{"compound": "Pt8Ni", "space_group": "I4/mmm", "system": "(100) facet, 8.2 Å film", "method": "hybrid DFT (HSE06)", "remark": "doubtful", "total magnetic moment per atom [μ_B/atom]": 0.63}
{"compound": "Cd2ZnTe3", "space_group": "C2", "system": "(100) facet, 13.5 Å film", "method": "DFT (r2SCAN)", "surface formation energy [J/m^2]": 0.28}
{"compound": "CaSn2Te3", "space_group": "Immm", "method": "DFT (PBEsol)", "formation energy per atom [eV/atom]": -0.72}
{"compound": "Ta4WMn5", "space_group": "P4/mmm", "method": "hybrid DFT (HSE06)", "remark": "doubtful: it includes the strain energy of another functional's geometry", "formation energy per atom [eV/atom]": 0.46}
{"compound": "TaRh2Al", "space_group": "P4/mmm", "method": "r2SCAN+SOC", "formation energy per atom [eV/atom]": -0.86}
{"compound": "MgYAuAg", "space_group": "F-43m", "system": "(110) facet, 7.3 Å film", "method": "hybrid DFT (HSE06)", "remark": "doubtful: it includes the strain energy of another functional's geometry", "surface formation energy [J/m^2]": 0.96}
{"compound": "IrIn2O6", "space_group": "P42/mnm", "system": "(001) facet, 19.7 Å film", "method": "DFT (LDA)", "remark": "doubtful: it includes the strain energy of another functional's geometry", "surface formation energy [J/m^2]": 1.95}
{"compound": "ordered PbS0.2Te0.8", "space_group": "C2/m", "method": "PET-MAD-S 1.6 (machine-learned potential)", "cell volume per atom [Å3/atom]": 33.3}